Calculated properties

| Crystal | Symmetry | System | Theory | Remark | Formation energy [eV] |
|---|---|---|---|---|---|
| monoclinic Ni₆In₂BiSb | P2, No. 3 | V_{In}⁰ (site 1 of 2), 30-atom cell, from the pure elements | PET-OMat-S (machine-learned potential) | - | 2.44 |
| rhombohedral SnMgSTe | R3m, No. 160 | V_{Te}⁰, 28-atom cell, from the pure elements | rev-vdW-DF2 | - | 1.53 |
| hexagonal GaBS₂ | P6̄m2, No. 187 | Ga_{B}⁰, 32-atom cell, from the pure elements | MACE-MPA-0 (machine-learned potential) | doubtful: it includes the strain energy of another functional's geometry | 0.10 |
| hexagonal WSTe | P6̄m2, No. 187 | V_{W}⁰ (next to 6 Te), 36-atom cell, from the pure elements | DFT (LDA) | doubtful: it includes the strain energy of another functional's geometry | 2.23 |